At the DFT-PBEsol level, a 2D sheet of MoReSe4 shows a DOS within ~0.4 eV of EF of 0.367 states/eV per atom.
At the WC level, the (11-20) surface of ordered InP0.5Sb0.5 (space group P3m1) (4.4 Å thick film) (remark: doubtful: it includes the strain energy of another functional's geometry) shows a surface energy γ of 0.39 J/m².
At the DFT-r2SCAN level, the (10-10) surface of Pd2As (space group P-62m) (5.8 Å thick film) shows a surface energy γ of 0.97 J/m².
At the vdW-DF-cx level, Ga substituting for Sn in TiSnSe4 (space group P3m1) (1 in 4) (remark: doubtful: it includes the strain energy of another functional's geometry) shows a ΔE_sub of 0.14 eV.
At the DFT-PBEsol level, a gallium dopant on a germanium site (Ga(Ge)) in quartz-type germanium(IV) oxide (dopant: Ga, 11.1%) (remark: doubtful: this method may have relaxed the cell to another structure than the given one) shows a maximum local spin moment of 0.184 μB.
According to optB88-vdW, the (100) surface of Pd2PtCo3O6 (space group C2/m) (19.0 Å thick film) has an electron work function of 5.50 eV.
At the DFT-PBEsol level, the (111) surface of NiAg3 (space group Pm-3m) (6.9 Å thick film) shows an electron work function of 4.67 eV.
According to DFT-PBE, the (11-20) surface of PbSnTe2 (space group R-3m) (4.5 Å thick film) has a surface energy γ of 0.17 J/m².
According to DFT-PBE, the (11-20) surface of CuPt-ordered GaAs0.5Sb0.5 (space group R3m) (4.2 Å thick film) has a VBM depth below vacuum of 5.02 eV.
At the DFT-r2SCAN level, a sheet of WSeTe (space group P-3m1) (2 layers) (remark: doubtful) shows an E_vac − E_CBM of 4.65 eV.
At the DFT-HSE06 level, the (100) surface of lithium tetraselenophosphate (Li3PSe4) (space group I-42m) (11.9 Å thick film) shows an E_vac − E_CBM of 3.63 eV.
According to MACE-MPA-0 (machine-learned potential), a neutral vacancy on the indium sublattice (V(In)) in InNa3O2 (space group Pmmm) (vs. pure elements, 24 atoms/cell) has an E_f of 0.44 eV.
At the vdW-DF2 level, the (110) surface of L10 NiFe (space group P4/mmm) (5.3 Å thick film) shows a DOS within ~0.2 eV of EF of 0.981 states/eV per atom, a degree of spin polarisation around EF of -69.87 % and a maximum local spin moment of 2.998 μB.
At the PBE+D3(BJ) level, a 2D sheet of ordered In0.5Ga0.5S (space group P3m1) (1 layer thick) shows an enthalpy of formation of -0.57 eV per atom.
According to r2SCAN+rVV10, Na2FeO4 (space group Cmcm) has a maximum local spin moment of 1.302 μB.
At the GW (G₀W₀@PBE) level, ordered BeSe0.5S0.5 (space group P-4m2) shows a calculated bandgap energy of 3.68 eV.